Simulation summary

clean RuAl(110), reacted RuO4 (split into O2Ru (on Al and Ru) and 2 × O (on Al and Ru)), adsorbate coverage of 1.00 per nm²; r2SCAN on r2SCAN+rVV10 geometries (remark: other products may be lower); WF after adsorption: 5.53 eV
AuGa₂ (space group Fm-3m, No. 225); r2SCAN + spin-orbit coupling (remark: not checked against measurements); ρ₀ × λ, isotropic constant electron mean free path: 11.3 ×10⁻¹⁶ Ω m²
reaction of adsorbed HCl with adsorbed O to give adsorbed OH and adsorbed Cl on the Si-terminated (111) surface of CoSi₂; optB88-vdW//rev-vdW-DF2 (remark: not checked against measurements); reaction energy at infinite separation of the adsorbed species: -1.23 eV
the aqueous cleavage of the Si-N bond of Si(NH2)2F-NHSiH3 (a cluster model of silicon nitride) by HF2⁻, 2 further explicit waters, etchant at 1 mol/L, associative path; DLPNO-CCSD(T)/CBS//B3LYP-D4 plus ωB97M-V/SMD solvation (remark: this method missed its lab check; the change with temperature is unreliable; probably overstates the barrier, as another protonated group would leave first; ωB97M-V's Si-N barriers are far below those from measured etch rates); per-bond log10 TST rate (rate in s⁻¹) for 1 M etchant at T = 80 °C: 3.8
oxygen-deficient Ga-doped rutile TiO₂ (2 Ti-site Ga and 1 O vacancy in 8 f.u.), lowest-energy config. found, (110) film strained to match SnO₂, s.g. P1, ideal rutile axes a ≤ b; PBEsol (remark: not checked against measurements; for one orientation of the dopants; undoped rutile TiO2 comes out much too soft; includes local shifts around the defects); avg. Ti polar shift ∥ a: 0.146 angstrom; average polar displacement of Ti along b: 0.046 angstrom; average polar displacement of Ti along c: 0.046 angstrom
amorphous SiO₂ with 4.1 OH/nm², reaction O-[C4H12NSi]* + Ru(EtCp)(NC4H4) → O-Ru(NC4H4)* + [C4H12NSi]EtCp (Ru(EtCp)(NC4H4) = (ethylcyclopentadienyl)(pyrrolyl)ruthenium) at a full inhibitor layer of bis(dimethylamino)dimethylsilane (bound by SiMe2(NMe2)2 + H* → SiC4H12N* + C2H7N; 2.1 per nm²), less one molecule per cell,, 1.45 nm² slab cell, gas phase at 10 Pa; transition-state theory on r2SCAN+rVV10 (remark: not checked against measurements; from a constrained structure, not a true saddle; one patch of a glass that a learned potential made; the reference layer relaxed to a lower form; the slab has a lower form; with estimated vibrations); base-10 logarithm of the Arrhenius A factor for reaction from the adsorbed precursor state in s⁻¹ at 250 °C: 11.8; log10(k/s⁻¹) from the adsorbed state at 250 °C: -35.0
bare Co(0001) surface, Xe atom (no bond to the surface) of reacted XeF2 (split into Xe (with no bond to the surface) and 2 × F (on Co)), adsorbate coverage of 1.19 per nm²; PBEsol ΔSCF on r2SCAN+rVV10 geometries (remark: not checked against measurements; other products may be lower); Xe 3d5/2 binding energy shift relative to Xe bonded to 2 F in gas-phase XeF₂, with the work function of the adsorbate-free surface added: -4.47 eV
RhH(PF₃) on Si-terminated RhSi(011) (MnP prototype, axes b < a < c); RPBE//rev-vdW-DF2 (remark: the same calculation in rev-vdW-DF2 missed its lab check); formation energy relative to Rh(s), HF(g), PH₃(g) and H₂(g): -2.18 eV
gas-phase formation of Sn(HCOO)Cl and HCl from SnCl₂ and HCOOH by protonolysis; PBE0-D3(BJ)//ωB97X-D3(BJ) (remark: the same calculation in ωB97M-V missed its lab check on activation energies; the saddle lies below the separated products); enthalpic barrier at 298 K from infinitely separated reactants along the singlet reaction path: 0.6 kJ/mol
the gas-phase dissociative ionization e⁻ + Mo(CO)4(PF3) → Mo(CO)3(PF3)⁺ + CO + 2 e⁻; B2GP-PLYP-D3(BJ)//ωB97X-D3(BJ) (remark: not checked against measurements); thermodynamic energy threshold E_thr at 0 K: 10.03 eV
borophosphosilicate glass with three B and two P to 14 Si (modelled as Si28B6P4O75), reaction Si-O + H2 → Si-H + H-O of one molecule with one Si-O bond, at one 1.62 Å bond picked as typical, with the attacked Si bonded to 4 O, and the leaving O to 2 Si at an angle of 143° to the bond; r2SCAN+rVV10 (remark: the glass is a bond-switching model; a higher saddle may lie on the way); ΔZPE‡ relative to the separated gas molecule and glass host: 0.14 eV
HI* + Cl* → HCl* + I* over Mo(110) at an Cl precoverage of 8.9 per nm², 1.12 nm² surface supercell; optB88-vdW//rev-vdW-DF2 (remark: the same calculation in rev-vdW-DF2 missed its lab check on clean surfaces' barriers; the layer rearranges into a higher form than its reference, and a lower one may exist); E_TS − E(separately adsorbed products): 0.82 eV